{"compound": "beta-CoSO4", "method": "r2SCANh", "net spin moment [μB/atom]": 0.00}
{"compound": "AcMnN2", "space_group": "Pmmn", "method": "DFT (r2SCAN)", "net spin moment [μB/atom]": 0.00}
{"compound": "HgBeO2", "space_group": "P42/mmc", "method": "r2SCAN+rVV10", "net spin moment [μB/atom]": 0.00}
{"compound": "Ba3Mn4Zn4As4Te5", "space_group": "P-4m2", "method": "DFT (r2SCAN)", "net spin moment [μB/atom]": 0.00}
{"compound": "MnFe3Al8", "space_group": "P4/mmm", "method": "DFT (r2SCAN)", "remark": "the magnetic order is undecided", "net spin moment [μB/atom]": 0.20}
{"compound": "Sc4BN5", "space_group": "C2", "method": "DFT (r2SCAN)", "net spin moment [μB/atom]": 0.00}
{"compound": "SnMoN2", "space_group": "Ima2", "method": "r2SCAN+rVV10", "net spin moment [μB/atom]": 0.00}
{"compound": "SrRu2S5", "space_group": "P21", "method": "DFT (r2SCAN)", "net spin moment [μB/atom]": 0.00}
{"compound": "InGa3O6", "space_group": "P21/c", "method": "DFT (r2SCAN)", "net spin moment [μB/atom]": 0.00}
{"compound": "MoO", "space_group": "C2/m", "method": "DFT (r2SCAN)", "net spin moment [μB/atom]": 0.00}
{"compound": "Ti3VB4", "space_group": "Pm", "method": "DFT-PBEsol", "net spin moment [μB/atom]": 0.00}
{"compound": "Sc3Co3Sn2Ge", "space_group": "P-62m", "method": "DFT (r2SCAN)", "net spin moment [μB/atom]": 0.00}
{"compound": "ScF3", "space_group": "Pnna", "method": "DFT (r2SCAN)", "net spin moment [μB/atom]": 0.00}
{"compound": "Al4TaNb3O16", "space_group": "P2", "method": "DFT (r2SCAN)", "net spin moment [μB/atom]": 0.00}
{"compound": "Pb2TiO6", "space_group": "P2/c", "method": "r2SCAN+rVV10", "net spin moment [μB/atom]": 0.00}
{"compound": "La5Ni2", "space_group": "C2/c", "method": "DFT (r2SCAN)", "net spin moment [μB/atom]": 0.00}
{"compound": "ScIn3N4", "space_group": "P63mc", "method": "DFT (r2SCAN)", "net spin moment [μB/atom]": 0.00}
{"compound": "Sr2LaSi", "space_group": "P21/c", "method": "DFT (r2SCAN)", "net spin moment [μB/atom]": 0.00}
{"compound": "HfNb2O7", "space_group": "Cm", "method": "r2SCAN+rVV10", "net spin moment [μB/atom]": 0.00}
{"compound": "Mg2Rh2O5", "space_group": "Cmcm", "method": "DFT (r2SCAN)", "net spin moment [μB/atom]": 0.00}
{"compound": "SrGa2GeN4", "space_group": "Cc", "method": "DFT (r2SCAN)", "net spin moment [μB/atom]": 0.00}
{"compound": "Sc3AsO6", "space_group": "P-3m1", "method": "r2SCAN+rVV10", "net spin moment [μB/atom]": 0.00}
{"compound": "Li2BeTiO4", "space_group": "I-4", "method": "DFT (r2SCAN)", "net spin moment [μB/atom]": 0.00}
{"compound": "Mn4Fe3Sb3", "space_group": "P-3m1", "method": "r2SCAN+rVV10", "remark": "the magnetic order is undecided", "net spin moment [μB/atom]": 0.42}
{"compound": "ScGaN2", "space_group": "P2/m", "method": "DFT (r2SCAN)", "net spin moment [μB/atom]": 0.00}
{"compound": "Li2NbF6", "space_group": "P-31m", "method": "DFT (r2SCAN)", "remark": "the magnetic order is undecided", "net spin moment [μB/atom]": 0.11}
{"compound": "MnCu2", "space_group": "I4/mmm", "method": "DFT (r2SCAN)", "net spin moment [μB/atom]": 1.32}
{"compound": "AlB", "space_group": "C2/m", "method": "DFT (r2SCAN)", "net spin moment [μB/atom]": 0.00}
{"compound": "Ga2C", "space_group": "C2", "method": "DFT (r2SCAN)", "net spin moment [μB/atom]": 0.00}
{"compound": "NbMo2N3", "space_group": "Pmn21", "method": "DFT (r2SCAN)", "net spin moment [μB/atom]": 0.00}
{"compound": "ScBeCF", "space_group": "P63mc", "method": "DFT (r2SCAN)", "net spin moment [μB/atom]": 0.00}
{"compound": "ZrNbSi2", "space_group": "P-6m2", "method": "DFT (r2SCAN)", "net spin moment [μB/atom]": 0.00}